Simulation summary

CaYCu₂Si₄ in Amm2, No. 38; r²SCAN; ε2^inter(3 eV) 14; ε2^inter(5 eV) 8.6
MgHf₃Rh₄ in R3̄m, No. 166; r²SCAN; ε2^inter(0.5 eV) 41; ε2^inter(0.75 eV) 25; ε2^inter(1 eV) 14; ε2^inter(1.25 eV) 12; ε2^inter(1.5 eV) 12; ε2^inter(2 eV) 9.6
V₃Au in Cmmm, No. 65; r²SCAN; ε2^inter(0.5 eV) 97; ε2^inter(0.75 eV) 70; ε2^inter(1 eV) 53; ε2^inter(1.25 eV) 46; ε2^inter(1.5 eV) 36; ε2^inter(2 eV) 26
Y₃Ni₂PtIn₃ in P6̄2m, No. 189; r²SCAN; ε2^inter(0.5 eV) 37; ε2^inter(0.75 eV) 32; ε2^inter(1 eV) 31; ε2^inter(1.25 eV) 20; ε2^inter(1.5 eV) 17; ε2^inter(2 eV) 17
MnBe₂ in P6₃/mmc, No. 194; r²SCAN; ε2^inter(0.5 eV) 70; ε2^inter(0.75 eV) 50; ε2^inter(1 eV) 43; ε2^inter(1.25 eV) 36; ε2^inter(1.5 eV) 30; ε2^inter(2 eV) 19
InGaSn in I4mm, No. 107; r²SCAN; ε2^inter(0.5 eV) 225; ε2^inter(0.75 eV) 91; ε2^inter(1 eV) 64; ε2^inter(1.25 eV) 49; ε2^inter(1.5 eV) 40; ε2^inter(2 eV) 18
Ca5Ge2Si in I4/mcm; r²SCAN; ε2^inter(3 eV) 13; ε2^inter(5 eV) 5.8
La₃AlGe in Fmmm, No. 69; r²SCAN; ε2^inter(0.5 eV) 45; ε2^inter(0.75 eV) 41; ε2^inter(1 eV) 41; ε2^inter(1.25 eV) 31; ε2^inter(1.5 eV) 27; ε2^inter(2 eV) 24
Hf₃Zr₃TaN₈ in R3̄m, No. 166; r²SCAN; ε2^inter(0.5 eV) 72; ε2^inter(0.75 eV) 28; ε2^inter(1 eV) 12; ε2^inter(1.25 eV) 9.8; ε2^inter(1.5 eV) 6.4; ε2^inter(2 eV) 2.1
Ag₅Au₂Bi in Immm, No. 71; r²SCAN; ε2^inter(3 eV) 5.5; ε2^inter(5 eV) 4.7
Mg₂ZrPt₃ in P3̄m1, No. 164; r²SCAN; ε2^inter(3 eV) 8.3; ε2^inter(5 eV) 8.6
Fe₃GaAl in R3̄m, No. 166; r²SCAN; ε2^inter(0.5 eV) 62; ε2^inter(0.75 eV) 40; ε2^inter(1 eV) 30; ε2^inter(1.25 eV) 29; ε2^inter(1.5 eV) 26; ε2^inter(2 eV) 24
Ba₂AuGeSi₂ in Fmmm, No. 69; r²SCAN; ε2^inter(3 eV) 12; ε2^inter(5 eV) 7.5
Ca2Au4ZnAl3 in P-4m2; r²SCAN; ε2^inter(3 eV) 6.0; ε2^inter(5 eV) 5.6
Ca₃LaIn₂ in Pmc2₁, No. 26; r²SCAN; ε2^inter(0.5 eV) 45; ε2^inter(0.75 eV) 34; ε2^inter(1 eV) 35; ε2^inter(1.25 eV) 29; ε2^inter(1.5 eV) 23; ε2^inter(2 eV) 15
Sr₂Ag₃ZnAl₄ in P4̄m2, No. 115; r²SCAN; ε2^inter(0.5 eV) 48; ε2^inter(0.75 eV) 34; ε2^inter(1 eV) 23; ε2^inter(1.25 eV) 22; ε2^inter(1.5 eV) 19; ε2^inter(2 eV) 16